formula; space group; system; method; volume [Å³/atom]
AsCo2Zn; Fm-3m; -; DFT-PBEsol; 11.6
Cs2O6SSeZn; R-3m; +0.5% biaxial strain in the (0001) plane; DFT-PBEsol; 16.9
MgZnO2; P3m1; +1.5% biaxial strain in the (11-20) plane; rigid-ion Morse (force field); 12.0
Ba3O7Ru2; I4/mmm; -; DFT-PBEsol; 13.9